First-principles data

According to HSE06, a vacancy of O next to a vacancy of Si in HfSiO4 in I41/amd (remark: v_O–v_Si can rearrange into a lower defect) has an E(2−/3−) - E_VBM of 6.13 eV and an E_CBM - E(2−/3−) of 1.11 eV.